Simulation summary

the reaction SiI3N(C(CH3)(NCH(CH3)2))(CH(CH3)2)* → SiI2N(C(CH3)(NCH(CH3)2))(CH(CH3)2)* + I* on Ni/Si-terminated NiSi(010) (axes b < a < c) was studied in harmonic transition-state theory on rev-vdW-DF2 (remark: this method missed its lab check on barriers; the surface itself rearranges), where its 300 °C reverse rate constant per site at unit coverages, log10(k/s⁻¹) equals -8.6 and its log10 of the reactive sticking probability at 300 °C equals -0.9.

Within harmonic transition-state theory on r2SCAN+rVV10//rev-vdW-DF2, HCOOH* → HCOO* + H* on ethylbenzene-precovered Ru(10-15) (1.8 molecules/nm²) (1.69 nm² cell, PhEt: ethylbenzene) (remark: the same calculation in rev-vdW-DF2 missed its lab check on clean surfaces' barriers) is found to have a 300 °C reverse rate constant per site at unit coverages, log10(k/s⁻¹) of -5.8.

Within harmonic transition-state theory on r2SCAN+rVV10//rev-vdW-DF2, CNH2* → NH2* + C* on θ-CuAl2(101) (Al/Cu termination) (remark: the same calculation in rev-vdW-DF2 missed its lab check on barriers; the surface itself rearranges) is found to have a 300 °C reverse rate constant per site at unit coverages, log10(k/s⁻¹) of -1.8.

Within harmonic transition-state theory on RPBE//rev-vdW-DF2, CH3CH2OH* decomposition to CH2CH2OH* and H* on the (110) face of molybdenum carrying 2.3 acetylacetonate groups per square nanometer (1.75 nm² cell, acac: acetylacetonate) (remark: the layer has a lower arrangement that the search missed) is found to have a 300 °C reverse rate constant per site at unit coverages, log10(k/s⁻¹) of 5.3.

*RhCl(PF3)2 + *B → *Rh(PF3)2 + *BCl on Rh(100) was studied in harmonic transition-state theory on rev-vdW-DF2 (remark: this method missed its lab check on barriers; a ligand is bound by another atom than usual; the barrier may be far too high, as the path may not begin at the reactant's lowest pose), where its 300 °C reverse rate constant per site at unit coverages, log10(k/s⁻¹) equals 7.7.

Within harmonic transition-state theory on r2SCAN+rVV10//rev-vdW-DF2, the elementary step Si3H8* → SiH3SiHSiH3* + H* on the Si termination of Mo3Si(110) at 14.8 nm⁻² F precoverage (surface cell area 1.35 nm²) (remark: the same calculation in rev-vdW-DF2 missed its lab check on clean surfaces' barriers; the surface itself rearranges; the layer rearranges into a lower form than its reference; counts from the reactant's rearranged layer; may include a further rebuilding of the surface) is found to have a 300 °C reverse rate constant per site at unit coverages, log10(k/s⁻¹) of 4.1.

the reaction cyclo[C(CH3)CH2CH2CH2CH]* → cyclo[C(CH3)CH2CH2CHCH]* + H* on Si-terminated HfSi(210) (axes b < c < a) was studied in harmonic transition-state theory on RPBE//rev-vdW-DF2, where its 300 °C reverse rate constant per site at unit coverages, log10(k/s⁻¹) equals 10.6 and its log10 of the reactive sticking probability at 300 °C equals -13.5.